Computed values

At the DFT-LDA level, Cs4ZnHgCl8 (Pm) (remark: doubtful: it includes the strain energy of another functional's geometry) shows an E_f of -1.7 eV/atom.

At the DFT (PBE) level, InBN2 (P3m1) (at 4 GPa) shows a calculated min. direct gap of 0.768 eV.

According to PBE+U, GdPt2GeSi (P4/nmm) has a largest local spin magnetic moment μ_spin of 6.920 Bohr magnetons.

According to DFT (PBE), LiCuO (I4/mmm) has an orientationally averaged effective hole mass (harmonic average) of 3.164 m0.